Calculated properties

Calculations on Li2AuCl3 (Cmcm) with revPBE+D3 yield a hole eff. mass (directional harmonic avg.) of 1.557 m0.
With GGA-PBE, we obtain for Al3GaB2N6 (P3m1) a lattice parameter along the a axis of 2.984 angstrom, a unit cell dimension c of 14.51 angstrom, a density of 3.803 g/cm³ and an average nearest-neighbor distance of 1.736 angstrom.
With MACE-MPA-0 (machine-learned potential), we obtain for Ru4CeP12 (Im-3) (external pressure of 2 GPa) (remark: without LO-TO splitting) a top zone-centre optical mode of 419 cm-1.
With GGA-PBEsol, we obtain for Ti2Nb2CN3 (Cmmm) (-0.75% uniaxial deformation along [001]) a volume per atom of 10.1 Å^3/atom.
With MACE-MPA-0 (machine-learned potential), we obtain for ScInN2 (Pmm2) a wavenumber of the lowest-lying optical phonon at the Brillouin zone centre (negative if imaginary) of 84.02 cm-1.
With rVV10, we obtain for HgSnSe2 (P-6m2) an enthalpy of formation of -0.08 eV atom⁻¹.
Calculations on CoNaF3 (Cmcm) with GGA-PBEsol yield an enthalpy of formation of -2.07 eV atom⁻¹.
With PBE+D3(BJ), we obtain for Al3Ga5Se8 (P3m1) ((0001) in-plane biaxial strain of +1%) a calculated minimum direct energy gap of 1.007 eV.
With RPBE, we obtain for NbFeBa2O6 (P4/mmm) (ordering with P4/mmm symmetry, 67% of pairs unlike) a total magnetic moment per atom of 0.48 μ_B/atom.
Calculations on Al3ScC3 (P6_3/mmc) (-1% uniaxial deformation along [0001]) with CHGNet 0.3.0 (machine-learned potential) yield a wavenumber of the lowest-lying optical phonon at the Brillouin zone centre (negative if imaginary) of 48.68 cm-1.
Calculations on MoMnN2 (P-6m2) ((11-20) in-plane biaxial strain of +1%) with SevenNet-l3i5 (machine-learned potential) yield a total energy per atom referenced to zero strain of 3.141 meV per atom and a mean in-plane stress (negative in compression) of 5.260 GPa.
With GGA-PBEsol, we obtain for ZrPbO2Se (P4/mmm) (external pressure of 10 GPa) a lattice parameter along the a axis of 4.063 angstrom, a unit cell dimension c of 5.195 angstrom, a density of 7.929 g/cm³, an average nearest-neighbor distance of 2.313 angstrom, a shortest O nearest-neighbour distance of 2.031 angstrom and a first-shell O bond distance (max.) of 2.031 angstrom.